DFT-PBEsol gives TiAl3-type Pd3In in I4/mmm, No. 139 (+0.75% uniaxial deformation along [110]) a density of states within about 0.2 eV of the Fermi level of 0.422 states/eV per atom, a mean Fermi velocity of 6.205 10⁵ m/s, an energy relative to the unstrained cell of 0.291 meV/atom and a uniaxial stress, positive in tension of 0.841 GPa.

r²SCAN+rVV10+SOC gives In2Al2N3As in Pmm2, No. 25 a density of states within about 0.2 eV of the Fermi level of 0.102 states/eV per atom.

MACE-MPA-0+D3(BJ) (machine-learned potential) predicts that Sn2TiS2Se4 in P-3m1, No. 164 (remark: without LO-TO splitting) has a highest zone-center phonon frequency of 298 cm⁻¹.

HISS predicts that HgBe3S2Te2 in Cm, No. 8 has a calculated band gap of 0.00 eV.

MEAM (force field) gives VNi5 in C2/m, No. 12 (+1% uniaxial deformation along [001]) a lowest optical phonon at the zone centre (negative if imaginary) of 160.0 cm⁻¹.

DFT-PBEsol predicts that Ba3As2 in P-3m1 (remark: doubtful: the gap is so narrow that the bands may be crossed or inverted) has a calculated smallest direct gap of 0.296 eV.

DFT-r2SCAN gives In3Al4P4As3 in R3m, No. 160 (in the unit cell of In3Ga4P4As3) a mean distance to the nearest neighbour of 2.446 Å and a mean distance from the Al site to its 4 nearest neighbours of 2.446 Å.

PET-OMAD-S (machine-learned potential) predicts that Zr2TaRu6In3 in Cmmm, No. 65 (remark: without LO-TO splitting) has a highest zone-center phonon frequency of 247 cm⁻¹.